Simulation summary

With HSE06 on r2SCAN geometries, we obtain for an O atom (bonded to 2 Ga and 1 Zn; 3.80 Å from the defect) at interstitial H (charge +1; as a hydroxyl; nearest metals Zn at 2.4 Å, In at 2.6 Å, In at 2.7 Å, In at 2.8 Å and In at 2.8 Å) in a-InGaZnO4 (cooling rate 3 K/ps) (remark: such values missed their lab check; a learned potential made the glass; the sign means little, as η is near 1) a ¹⁷O QCC (C_Q) of 2.70 MHz.